formula; space group; theory; remark; net magnetization [μB per atom]
Th3GeSi4; Amm2, no. 38; r2SCAN; -; 0.00
Sr5La2Pd17; P3m1, no. 156; r2SCAN; -; 0.00
Sr2AgO3; Immm, no. 71; r2SCAN; -; 0.00
Cr4GaB4; P-4m2; r2SCAN; -; 0.00
La2ThTe3; Immm, no. 71; r2SCAN; -; 0.00
CsTh2Sb3; P-3m1, no. 164; r2SCAN; -; 0.00
Zr24Au10C12PS; P2_1/m, no. 11; r2SCAN; the magnetic order is undecided; 0.02
Ca3La2Si4B4O20; P-1, no. 2; HSE06; -; 0.00
ScIn2(BO3)3; P-3c1; HSE06; -; 0.00
Ag14Sb12O37; R3, no. 146; r2SCAN; -; 0.00
ScSn2; P6_222, no. 180; r2SCAN; -; 0.00
Zr4BC; Imma; r2SCAN; -; 0.00